Calculated properties

Task: estimate the HSE06-D3(BJ)//r2SCAN+rVV10 result for the etch step F(g) → F (on the site's own Ge), with the surface's Ge-Ge parted (the first reaction of F• near the Ge-Ge chain bond of (*Ge)(*GeH)GeF2; once the site has reacted with 1 HF) on Ge(110), with one H on each top Ge atom (1.36 nm² cell) (remark: not checked against measurements).
Answer: reaction energy from the separated reactants to the product -3.35 eV

Q: What does LAK on r2SCAN geometries give for an O atom (neighbours Ga at 1.85 Å (which has 4 O), Ga at 1.89 Å (4 O), Ga at 2.05 Å (5 O); 2.8 Å from the defect) at an O vacancy (charge +2; the missing O was bonded to 1 In and 2 Ga; nearest metals In at 2.1 Å, Ga at 2.2 Å, Ga at 2.4 Å, Ga at 3.0 Å and Ga at 3.7 Å) in a-InGaO (In:Ga = 1:2) (remark: such values missed their lab check; a learned potential made the glass; includes a lasting rearrangement of the glass)?
A: The nuclear quadrupole coupling constant C_Q of ¹⁷O is -6.10 MHz and the ηQ is 0.76.

Q: What does HSE06 give for Pd on Hf's site in monoclinic HfO2 [P21/c] (charge +1, spin 1/2, about C1 symmetry, nucleus: Pd with 6 O at 1.94 to 2.11 Å, part of the defect, 2.01 Å from the atom with the most spin) (remark: transition-metal guests' couplings missed their lab check; the orbital term is left out, and may be large)?
A: The Pd-105 anisotropic hf coupling b (A_parallel = a_iso + 2b) is 3.64 MHz.

Q: What does HSE06 on r2SCAN+rVV10 geometries give for the polar Pca2₁ phase of Hf0.5Zr0.5O2 with 12.5 cat.% Eu and compensating vacancies on 3.12% of O sites (stress-free, one quasi-random Hf14Zr14Eu4O62 cell, uniform polarization reversal through the tetragonal structure) (remark: not checked against measurements; the tetragonal structure is distorted; the reversed state isn't stable)?
A: The energy barrier to the tetragonal phase is 24.5 meV per formula unit.

Q: What does HSE06 ΔSCF on r2SCAN+rVV10 geometries give for a surface Si atom (bonded to O and 2 C, and to O of the adsorbate; 1.3 Å below the adsorbate-free surface's top heavy atom) beside reacted O2 (turned into CH3O2 (with CH3 from the slab, on Si)) on a-SiO2 terminated by OSi(CH3)3 (2.1 nm⁻²) and OH (2.1 nm⁻²) (coverage 0.69 per nm²) (remark: its lab check passed, but had no case like this; one small patch, and a learned potential made the glass; the surface is metastable, as it has a lower form; other products may be lower)?
A: The Si 2p3/2 BE (vs. E_vac of the adsorbate-free surface, one-point calibration to experiment) is 106.44 eV and the EB(Si 2p3/2) − EB(substrate Si 2p3/2) is -1.98 eV.

Task: estimate the RPBE result for one adsorbed Hf atom at an A-type step (square, {100}-like step face) on Hf(0001) (remark: the same calculation in r2SCAN+rVV10 missed its lab check on barriers; the slab's magnetism may be an artefact).
Answer: terrace hopping barrier, upper terrace 0.010 eV, migration barrier along the step bottom, by hopping 0.695 eV, interlayer hopping barrier Ea, upper step edge → lower terrace 1.631 eV, ΔEES for the hopping mechanism, ETS(descent) − ETS(terrace) 1.533 eV, step-down diffusion barrier via atomic exchange, relative to the upper-edge site 0.724 eV and step-edge (Ehrlich–Schwoebel) barrier for interlayer exchange, descent saddle minus terrace saddle 0.626 eV

Task: estimate the r2SCAN+rVV10 result for the reaction Si-O + H2 → Si-H + H-O of one molecule with one Si-O bond in vitreous Al2SiO5 (at one 1.61 Å bond picked as typical, with the attacked Si bonded to 4 O, and the leaving O to 2 Si at an angle of 144° to the bond, before the molecule comes) (remark: a learned potential made the glass).
Answer: Bader charge on Si at the site of attack 3.25 e and net Bader charge on the departing O -1.64 e

Task: estimate the r2SCAN on HSE06 geometries result for W on In's site in InGaZnO4 [P2/m] (Ga and Zn ordered in rows, charge +1, spin 1, on the In site with 6 O at a mean 2.19 Å, about C2h symmetry) (remark: sensitive to the k-mesh).
Answer: N↑ − N↓ summed over all Ga atoms 0.01 electrons, N↑ − N↓ summed over all In atoms 0.09 electrons, N↑ − N↓ summed over all O atoms 0.40 electrons, N↑ − N↓ summed over all W atoms 1.49 electrons and N↑ − N↓ summed over all Zn atoms 0.01 electrons